Simulation summary

At the DD-r2SCAN level, substitutional Mg on the Si site in 4H-SiC (Si_k site, net magnetic moment 2 μB when the charge is 0 and 1 μB when it is -1) shows an acceptor ionization energy (1-/0) of 0.83 eV and a (1-/0) charge transition level below the CBM of 2.67 eV.
According to HISS, substitutional Tc on the Ga site in InGaZnO4 (P2/m) (ordered cations, spin moment of 2 μB in the +2 charge state and 3 μB in the +1 charge state) (remark: this method missed its lab check) has a (1+/2+) charge transition level above the VBM of 2.34 eV and a (1+/2+) charge transition level below the CBM of 1.70 eV.
According to DD-RSH-CAM, an Al interstitial in rhombohedral GeTe (remark: a charge may not be stable; a lower state may be missing; spin-orbit coupling matters here, and is left out; this method missed its lab check) has a (1+/3+) charge transition level above the VBM of 0.08 eV and a (1+/3+) charge transition level below the CBM of 0.47 eV.
At the HSEsol level, substitutional Na on the Ga site in monoclinic Ga2O3 (ground-state structure at each charge state q) (remark: not checked against measurements) shows a (2-/1-) charge transition level above the VBM of 1.35 eV, a dε(-1/-2)/dP, referenced to the VBM of 3 meV/GPa and a rate of change with pressure of EC − ET for the (-1/-2) level of 42 meV/GPa.
At the DD-RSH-CAM level, substitutional Ta on the Ge site in α-GeSe (Pnma) (remark: spin-orbit coupling matters here, and is left out; less sure for a partly filled d or f shell; a charge may not be stable) shows a (2+/3+) charge transition level above the VBM of 0.21 eV, a (2+/3+) charge transition level below the CBM of 1.08 eV, a (1+/2+) charge transition level above the VBM of 0.36 eV, a (1+/2+) charge transition level below the CBM of 0.93 eV, a (0/1+) charge transition level above the VBM of 0.56 eV and a donor ionization energy (0/1+) of 0.73 eV.
According to DFT (r2SCAN), substitutional As on the O site in baddeleyite-type HfO2 (O site with Hf coordination number 3 and average bond distance 2.08 Å, supercell moment 1 μB for charge 0, 0 μB for charge -1) (remark: one charge is never the lowest (negative U); this method missed its lab check) has an acceptor ionization energy (1-/0) of 2.74 eV and a (1-/0) charge transition level below the CBM of 1.84 eV.
According to r2SCAN+rVV10, O2 on Se's site in free-standing monolayer 1T-SnSe2 (remark: the same atoms are lower as another defect; such values missed their lab check) has a (0/2+) charge transition level above the VBM of -0.10 eV, a (0/2+) charge transition level below the CBM of 1.20 eV and a Fermi-level position of the +2/0 charge-state transition, with the vacuum level as zero of -6.43 eV.
According to hybrid DFT (HSE06), As on N's site in β-Si3N4 (P63/m) (on the N site with 3 Si neighbours at a mean 1.74 Å, net spin 1 μB at charge -1 and 0 μB at charge -2, in a metastable form at charge -1) (remark: one charge is never the lowest (negative U)) has a (2-/1-) charge transition level above the VBM of 3.55 eV and a (2-/1-) charge transition level below the CBM of 2.22 eV.